{"compound": "otherwise H-terminated Si(110)", "system": "loss peak (mostly the Si-H stretch of SiH bonded to three Si; the higher in wavenumber of 2 such) in the infrared difference spectrum (after less before, reacting groups only, field normal to the surface, 20 cm-1 line width) of the step SiH2CH3* → SiH* + CH4(g) (at two bonded surface atoms (Si-SiH2CH3 and Si-H)), 1.3 nm² surface cell", "method": "r2SCAN+rVV10", "remark": "not checked against measurements; this method's intensities are noisy on Si and Ge, and weak ones by twofold or more; the product may have lower forms", "loss of infrared intensity per cell, expressed as that of a single line of equal height [km/mol]": 2.5}